Computed values

We ran PBEsol on a neutral Al-on-In antisite in InGaAl2N4 (space group Pm) (32-atom cell, from the pure elements) and found that its defect formation enthalpy ΔHf is -3.1 eV.
When a neutral oxygen vacancy defect (v(O)) (next to 2 Zr) in ordered Hf0.5Zr0.5O2 (space group P-4m2, #115) (+2.4% biaxial (001) strain, 24-atom supercell, elemental reference states) is calculated with MACE-MPA-0 (machine-learned potential), the defect formation enthalpy ΔHf is 5.7 eV.
We ran PBE on a neutral single vacancy (v(Si)) in Si-I (pure-element reservoirs, 32-atom supercell) and found that its defect formation enthalpy ΔHf is 3.7 eV. Measurements on Si (Fd-3m) find a vacancy formation energy of 3.6 eV (error 0.2 eV).
When a neutral tantalum vacancy defect (v(Ta)) in ferroelectric TaLiO3 (space group R3c, #161) (pure-element reservoirs, 40-atom supercell) is calculated with PBE, the defect formation enthalpy ΔHf is 17.7 eV.
We ran PET-OMat-S (machine-learned potential) on a neutral nitrogen vacancy defect (v(N)) (site 3 of 8) in ordered Sn1.5Ge0.5SiN4 (space group Pm, #6) (pure-element reservoirs, 28-atom supercell) and found that its defect formation enthalpy ΔHf is 1.6 eV.
We ran PBE on a neutral H interstitial in Be4ReGa (space group F-43m) (24-atom cell, from the pure elements) (remark: doubtful: it includes the strain energy of another functional's geometry) and found that its defect formation enthalpy ΔHf is 0.6 eV.
When a neutral Na vacancy (site 1 of 4) in Na4SiO4 (space group P-1) (36-atom cell, from the pure elements) is calculated with PBE+D3(BJ) (remark: doubtful: it includes the strain energy of another functional's geometry), the defect formation enthalpy ΔHf is 4.0 eV.
We ran MACE-MPA-0 (machine-learned potential) on a neutral molybdenum interstitial (Mo(i)) in ordered MoS1.5Se0.5 (space group P3m1, #156) (pure-element reservoirs, 24-atom supercell) (remark: doubtful: it includes the strain energy of another functional's geometry) and found that its defect formation enthalpy ΔHf is 1.7 eV.
When a neutral nitrogen vacancy defect (v(N)) (next to 3 W and 2 Zr) in WZrN2 (space group P-6m2, #187) (pure-element reservoirs, 32-atom supercell) is calculated with r2SCAN (remark: doubtful: it includes the strain energy of another functional's geometry), the defect formation enthalpy ΔHf is 1.4 eV.
We ran PBE on a neutral oxygen vacancy defect (v(O)) (site 1 of 2) in ZrBaO3 (space group I4/mcm, #140) (pure-element reservoirs, 30-atom supercell) and found that its defect formation enthalpy ΔHf is 6.4 eV.
When a neutral antimony vacancy defect (v(Sb)) (site 2 of 2) in ordered Ga0.75Al0.25As0.5Sb0.5 (space group P3m1, #156) (pure-element reservoirs, 32-atom supercell) is calculated with LDA, the defect formation enthalpy ΔHf is 2.3 eV.
We ran PBEsol+D3 on a neutral phosphorus vacancy defect (v(P)) (site 4 of 4) in ordered GaP0.8As0.2 (space group Cm, #8) (pure-element reservoirs, 30-atom supercell) (remark: doubtful: it includes the strain energy of another functional's geometry) and found that its defect formation enthalpy ΔHf is 3.4 eV.
When a neutral scandium vacancy defect (v(Sc)) (site 1 of 2) in Sc2YLaO6 (space group R3, #146) (pure-element reservoirs, 30-atom supercell) is calculated with revPBE (remark: doubtful: it includes the strain energy of another functional's geometry), the defect formation enthalpy ΔHf is 9.8 eV.
When a neutral silicon vacancy defect (v(Si)) in NbSi2 (space group P3_212, #153) (niobium-rich, 27 atoms/cell) is calculated with PET-OMat-S (machine-learned potential), the defect formation enthalpy ΔHf is 1.4 eV.
When a neutral K vacancy (site 1 of 2) in K3TaNb2O9 (space group Amm2) (30-atom cell, from the pure elements) is calculated with PBEsol, the defect formation enthalpy ΔHf is 4.5 eV.
When a neutral antimony vacancy defect (v(Sb)) (site 2 of 3) in ordered In0.75Ga0.25P0.25Sb0.75 (space group Pmm2, #25) (pure-element reservoirs, 32-atom supercell) is calculated with PBE, the defect formation enthalpy ΔHf is 1.8 eV.
We ran revPBE on a neutral In vacancy in In4AsN3 (space group P-43m) (32-atom cell, from the pure elements) (remark: doubtful: it includes the strain energy of another functional's geometry) and found that its defect formation enthalpy ΔHf is 0.4 eV.
We ran MACE-MPA-0 (machine-learned potential) on a neutral arsenic vacancy defect (v(As)) in AlGaNAs (space group R3m, #160) (pure-element reservoirs, 28-atom supercell) and found that its defect formation enthalpy ΔHf is 0.1 eV.
We ran PET-OMat-S (machine-learned potential) on a neutral magnesium-on-zinc antisite defect (Mg(Zn)) in ZnMg2O3 (space group Pmmm, #47) (pure-element reservoirs, 48-atom supercell) and found that its defect formation enthalpy ΔHf is -2.8 eV.
When a neutral tin vacancy defect (v(Sn)) in ordered Sn0.25Si0.25Ge0.5 (space group R3m, #160) (pure-element reservoirs, 28-atom supercell) is calculated with PBE, the defect formation enthalpy ΔHf is 1.8 eV.
We ran MACE-MPA-0+D3(BJ) (machine-learned potential) on a neutral aluminum vacancy defect (v(Al)) (site 3 of 4) in Al4BAs5 (space group R3m, #160) (pure-element reservoirs, 40-atom supercell) and found that its defect formation enthalpy ΔHf is 3.4 eV.
When neutral lithium in an interstitial position (Li(i)) in beta-Si3N4 (silicon-rich, 28 atoms/cell) is calculated with PET-OMat-S (machine-learned potential), the defect formation enthalpy ΔHf is 0.0 eV.
We ran PBE on a neutral platinum vacancy defect (v(Pt)) (site 1 of 3) in Pt3ZrSi4 (space group Pm, #6) (pure-element reservoirs, 32-atom supercell) and found that its defect formation enthalpy ΔHf is 1.3 eV.
When a neutral gallium vacancy defect (v(Ga)) (site 4 of 7) in ordered In0.125Ga0.875Se (space group P3m1, #156) (pure-element reservoirs, 48-atom supercell) is calculated with LDA (remark: doubtful: it includes the strain energy of another functional's geometry), the defect formation enthalpy ΔHf is 2.7 eV.